Simulation summary

RPBE//rev-vdW-DF2 predicts that the reaction Co(tmeda)Cl2* → CoCl2* + tmeda* on Si-terminated CoSi2(111) precovered with 16.1 Si per nm² (1.49 nm² cell, tmeda: tetramethylethylenediamine) (remark: only an estimate, as no saddle converged; a reactant or product has no intact minimum) has an apparent activation energy relative to the gas-phase reactant of 0.24 eV. r2SCAN gives oxygen grain-boundary diffusion along the CSL Σ5 (210)[001] symmetric tilt boundary in face-centred cubic iridium (remark: this method missed its lab check) an energy difference between substitutional O and the most stable state of O there of 0.25 eV and a relative energy of interstitial O, referenced to the most stable O state there of 0.00 eV. HSE06+rVV10 on r2SCAN+rVV10 geometries gives one rhenium atom on an unsupported 1T-PtSe$_{2}$ monolayer with two selenium vacancies, one on each side, at the closest possible distance (remark: the same calculation in r2SCAN+rVV10 missed its lab check; a lower state that displaces an atom of the sheet isn't counted) a −ΔE$_{ads}$ at the most stable site, relative to the free atom of 5.38 eV. a mean-field microkinetic model on RPBE//rev-vdW-DF2 (worse than guessing on published processes) gives tungsten thermal ALD on the W(110) surface by alternating WOCl$_{4}$ and Zn(C$_{2}$H$_{5}$)$_{2}$ pulses (doses: 10 Pa for 2 s then 100 Pa for 10 s, with 5 s purges) (remark: this model missed its lab check; no growth of W; that may be false, as this functional puts deposition too far uphill) a net growth per cycle of tungsten at a deposition temperature of 100 °C of 0.00 atoms/nm² and a net growth per cycle of tungsten at a deposition temperature of 200 °C of 0.00 atoms/nm². transition-state theory with Eckart tunneling on PBE0-D3(BJ)//ωB97X-D3(BJ) gives the gas-phase proton-transfer reaction WO$_{2}$ClI + HI → WO$_{2}$I$_{2}$ + HCl (remark: the same calculation in ωB97M-V missed its lab check on rates) a log10(k$_{∞}$/cm³ molecule⁻¹ s⁻¹) at 100 °C of -20.9, a log10(k$_{∞}$/cm³ molecule⁻¹ s⁻¹) at 200 °C of -19.4, a log10(k$_{∞}$/cm³ molecule⁻¹ s⁻¹) at 300 °C of -18.4 and a log10(k$_{∞}$/cm³ molecule⁻¹ s⁻¹) at 400 °C of -17.6. r2SCAN+rVV10 gives the reaction Pb(CO)* + 2 F* → Pb vacancy + PbF2(CO)(g) at a top Pb atom (originally bonded to 7 F) on β-PbF$_{2}$ (111) surface (periodic surface cell, 1.35 nm² in area) (remark: not checked against measurements; a state may be metastable; the vacancy's form may be peculiar to r2SCAN+rVV10) a desorption energy (E$_{des}$) of the etch product of 1.53 eV. transition-state theory with Eckart tunneling on PW6B95-D3(BJ)//ωB97X-D3(BJ) predicts that the gas-phase abstraction Al(C2H5)3 + Br → Al(C2H4)(C2H5)2 + HBr (remark: overstated, as the saddle lies below the reactants; the pair may be trapped as a complex) has a log10(k$_{∞}$/cm³ molecule⁻¹ s⁻¹) at 100 °C of -10.2, a log10(k$_{∞}$/cm³ molecule⁻¹ s⁻¹) at 200 °C of -10.6, a log10(k$_{∞}$/cm³ molecule⁻¹ s⁻¹) at 300 °C of -10.9 and a log10(k$_{∞}$/cm³ molecule⁻¹ s⁻¹) at 400 °C of -11.0. LAK on r2SCAN geometries gives an O atom (bonded to 1 In and 2 Ga; 2.65 Å from the defect) at an O vacancy holding one H (charge -1; as H on metal; the missing O was bonded to 1 In and 2 Zn; nearest metals Zn at 1.8 Å, In at 1.9 Å, Zn at 1.9 Å, In at 3.1 Å and Ga at 3.5 Å) in amorphous In-Ga-Zn oxide (In:Ga:Zn = 3:1:2) (remark: such values missed their lab check; a learned potential made the glass; it may ionize in a larger cell; metals trap two of the electrons, and in HSE06 such forms are almost never as stable as charge +1) a ¹⁷O quadrupole coupling constant (C_Q) of 4.39 MHz.